Computed values

## TiV2MoC4 (P3m1)
r2SCAN meta-GGA results
E_f: -0.53 eV per atom

## TlNbOBr4 (P4)
r²SCAN+rVV10 results
E_f: -1.37 eV per atom

## K2Si5S11 (P1)
r²SCAN+rVV10 results
E_f: -0.93 eV per atom

## Sn3As2 (P-3m1)
r2SCAN meta-GGA results
E_f: 0.02 eV per atom

## Fe2CoN (C2221)
r2SCAN meta-GGA results
E_f: 0.02 eV per atom

## Cs3CuCoO5 (P-1)
r2SCAN meta-GGA results
E_f: -1.28 eV per atom

## Tl4Cd3F12 (R-3m)
r2SCAN meta-GGA results
E_f: -2.19 eV per atom

## Ti2O2(BO3) (C2/c)
DFT (PBE) results
E_f: -2.77 eV per atom

## Te2SO7 (Pmn21)
r2SCAN meta-GGA results
E_f: -1.20 eV per atom

## CaAs3 (P-1)
r²SCAN+rVV10 results
E_f: -0.69 eV per atom

## Fe2O3 (Pnma)
r²SCAN+U results
E_f: -1.66 eV per atom
measured: Fe2O3 (R-3c): formation enthalpy -824.2 kJ/mol

## Lu2Cu3In (P63/mmc)
r2SCAN meta-GGA results
E_f: -0.28 eV per atom